Simulation summary

Within GGA-PBEsol, AlGaNSb (R3m, #160) (P = 4 GPa) is found to have a volume per atom of 17 A^3/atom.

Zn2AuMg (Fm-3m, #225) was studied in GGA-PBEsol, where its volume per atom equals 15 A^3/atom.

ordered Hf0.5Ti0.5W2 (F-43m, #216) (+1.5% [001]/[110] shear strain) was studied in r2SCAN meta-GGA, where its electronic DOS in a window of about ±0.2 eV centered on the Fermi energy equals 0.379 states/eV per atom, its energy relative to the unstrained structure equals 1.317 meV atom⁻¹ and its shear stress σ_s equals 1.617 GPa.

Within HSE06 hybrid DFT, a freestanding sheet of molybdenum disulphide is found to have an electron affinity of 4.0 eV.

Within optB86b-vdW, ordered Ni2Si0.5Ge0.5 (P-6m2, #187) is found to have an electronic DOS in a window of about ±0.2 eV centered on the Fermi energy of 0.572 states/eV per atom.

ReSn2WS8 (P3m1, #156) was studied in PET-MAD-S 1.6 (machine-learned potential) (remark: doubtful: it includes the strain energy of another functional's geometry), where its formation energy from the elements equals -0.3 eV/atom.

Within GGA-PBE, GaSc2YN4 (Cm, #8) (using the YSc2InN4 cell parameters) (remark: doubtful) is found to have an electron band mass of 0.36 m0.

Within GGA-PBEsol, KSrVO4 (Pnma) (+3% biaxial strain in the (100) plane) (remark: doubtful) is found to have an electron band mass of 4.75 m0.